First-principles data

When a nitrogen dopant on a carbon site in GaTi2C (space group R3m) (1 out of 7) is calculated with DFT-r2SCAN, the energy of substitution is -2.0 eV. When a bismuth dopant on a phosphorus site in Ta3AsP2 (space group P-6m2) (1 out of 8) is calculated with revTPSS (remark: doubtful: it includes the strain energy of another functional's geometry), the energy of substitution is 4.2 eV. We ran DFT-r2SCAN on an indium dopant on a zinc site in kesterite ZnCu2GeS4 (1 out of 4) and found that its energy of substitution is 1.6 eV. We ran DFT-PBEsol on a zinc dopant on a gold site (next to 3 Au and 4 In) in Bi3In4Au3 (space group P3m1) (1 out of 9) and found that its energy of substitution is 0.2 eV. We ran SevenNet-0 (machine-learned potential) on an aluminum dopant on a boron site (site 1 of 2) in CrTa2B6 (space group P6/mmm) (1 out of 24) and found that its energy of substitution is 3.2 eV. When a sulfur dopant on a chlorine site (site 2 of 2) in Fr2AsCl5 (space group I4mm) (1 out of 20) is calculated with DFT-PBEsol, the energy of substitution is 2.4 eV. We ran DFT-HSE06 on a niobium dopant on a hafnium site in HfK2PoO6 (space group Fm-3m) (1 out of 4) (remark: doubtful: it includes the strain energy of another functional's geometry) and found that its energy of substitution is 1.8 eV. When a nickel dopant on a manganese site (site 1 of 2) in Mn3RuS6 (space group R-3) (1 out of 9) is calculated with DFT-HSE06 (remark: not the ground state; doubtful: it includes the strain energy of another functional's geometry), the energy of substitution is 0.7 eV. We ran DFT-PBEsol on Hg substituting for Cd in Mg2CdZnS4 (space group I-42m) (1 in 5) and found that its energy of substitution is 0.9 eV. We ran r2SCAN+rVV10 on a phosphorus dopant on a tellurium site in ordered BeSe0.5Te0.5 (space group I-42d) (1 out of 16) (remark: doubtful: it includes the strain energy of another functional's geometry) and found that its energy of substitution is 1.3 eV. We ran DFT-HSE06 on a calcium dopant on an yttrium site (8-fold site) in Y5Ge3 (space group P63/mcm) (1 out of 20) and found that its energy of substitution is 0.5 eV. We ran PET-OMAD-S (machine-learned potential) on Y substituting for Sr (15-fold site) in Sr3Cu4Al2 (space group C2/m) (1 in 9) and found that its energy of substitution is -0.3 eV. When Mo substituting for Mn in MnIr3 (space group P-6m2) (1 in 9) is calculated with DFT-r2SCAN, the energy of substitution is -0.8 eV. When Y substituting for Sc in thortveitite-type Sc2Ge2O7 (space group C2/m) (1 in 6) is calculated with SOGGA11 (remark: doubtful: it includes the strain energy of another functional's geometry), the energy of substitution is -0.5 eV. When a platinum dopant on a gold site (next to 6 Bi and 2 Cu) in Bi3Sn3Cu4Au2 (space group P3m1) (1 out of 6) is calculated with DFT-PBEsol (remark: doubtful), the energy of substitution is -0.6 eV. We ran DFT-PBEsol on a manganese dopant on a titanium site in Al2CuPtTi2 (space group P-6m2) (1 out of 16) and found that its energy of substitution is 0.8 eV. We ran DFT-HSE06 on a silicon dopant on an arsenic site (9-fold site) in Ru6YAs4 (space group P-6m2) (1 out of 12) and found that its energy of substitution is -0.8 eV. When a bismuth dopant on a tellurium site (site 1 of 2) in In4Te2SeS (space group R3m) (1 out of 8) is calculated with DFT (LDA) (remark: doubtful: it includes the strain energy of another functional's geometry), the energy of substitution is 1.3 eV. We ran SevenNet-0 (machine-learned potential) on Ir substituting for Sb (3-fold site) in stibnite Sb2S3 (space group Pnma) (1 in 24) (remark: doubtful: it includes the strain energy of another functional's geometry) and found that its energy of substitution is 0.5 eV. When a manganese dopant on an iridium site in Al4IrEuSi2 (space group P4/mmm) (1 out of 4) is calculated with DFT-r2SCAN, the energy of substitution is 3.2 eV. We ran DFT-PBEsol on a lead dopant on an iridium site in A15 IrNb3 (1 out of 8) and found that its energy of substitution is 2.4 eV. We ran DFT-HSE06 on an oxygen dopant on a nitrogen site in NiLaN (space group P42/mmc) (1 out of 8) and found that its energy of substitution is -2.5 eV. When a rhodium dopant on a tellurium site in InSiTe3 (space group P-31m) (1 out of 18) is calculated with rVV10, the energy of substitution is 1.6 eV. When a lead dopant on an indium site (site 2 of 3) in InTe (space group C2/m) (1 out of 18) is calculated with PET-OMat-S+D3(BJ) (machine-learned potential), the energy of substitution is 0.8 eV. We ran DFT-r2SCAN on a nickel dopant on a magnesium site in hexagonal MgB2 (1 out of 8) and found that its energy of substitution is 0.8 eV. When a silver dopant on a rhodium site in RhMoZrHf (space group P4mm) (1 out of 8) is calculated with r2SCAN+D3(BJ)-ATM+SOC (remark: doubtful: it includes the strain energy of another functional's geometry), the energy of substitution is 1.7 eV. We ran DFT-PBEsol on a magnesium dopant on a silicon site (site 2 of 2) in SiO2 (space group P-1) (1 out of 12) and found that its energy of substitution is 6.8 eV. When As substituting for Se in ZrPtS2Se2 (space group P-3m1) (1 in 8) is calculated with SevenNet-0 (machine-learned potential) (remark: doubtful: it includes the strain energy of another functional's geometry), the energy of substitution is 0.4 eV. When a cadmium dopant on an indium site in InBi3Se6 (space group Cmc21) (1 out of 4) is calculated with r2SCAN+D3(BJ)-ATM, the energy of substitution is 1.1 eV. When an iridium dopant on a tellurium site in β-GaTe (1 out of 16) is calculated with rev-vdW-DF2 (remark: doubtful: it includes the strain energy of another functional's geometry), the energy of substitution is 3.0 eV. When a scandium dopant on a titanium site in CoMoTi2 (space group Fm-3m) (1 out of 16) is calculated with DFT-PBEsol, the energy of substitution is 1.0 eV. We ran DFT-HSE06 on a vanadium dopant on a titanium site in Ti2HfBa3O9 (space group P-3m1) (1 out of 4) (remark: doubtful: the cell's symmetry or starting geometry may have kept it from a lower structure) and found that its energy of substitution is 2.2 eV.